[PBEsol] Co2 Cu1 Ru1 (space group I-4m2, tetragonal) (remark: doubtful: a reported test of magnetic order or of stability may not show what is said of it): net magnetic moment μ = 0.09 μB per atom
[r2SCAN] Ga2 N1 V3 (space group P4_132, cubic), F_N, on 1 of 4 sublattice sites: substitutional energy = 0.95 eV
[r2SCAN] Al5 In1 Sb6 (space group Pm, monoclinic), V_In⁰, 48-atom supercell (remark: doubtful): cell spin magnetic moment = 0.257 μB, largest atomic spin magnetic moment = 0.061 μB
[PBEsol] Sc6Se5 (space group C2/m), (110) surface, 10.8 Å film: surface energy σ = 1.04 J m⁻²
[SevenNet-l3i5 (machine-learned potential)] Fe1 Pt1 Ti2 (space group P4/mmm, tetragonal), Sc_Ti, on 1 of 16 sublattice sites: substitutional energy = -0.05 eV
[PBEsol] K1 O3 Ru1 (space group P2_1/c, monoclinic) (remark: doubtful: the cell isn't fully relaxed): largest atomic spin magnetic moment = 0.110 μB
[HSE06] La2ScZn (space group P4mm): DOS near EF (about ±0.2 eV) = 0.891 states/eV per atom, avg. Fermi velocity vF = 3.813 10⁵ m/s
[r2SCAN+rVV10+SOC] Cu2 Ge2 Mg2 Y1 (space group R-3m, rhombohedral), Si_Ge, on 1 of 14 sublattice sites: DOS near EF (about ±0.4 eV) = 0.189 states/eV per atom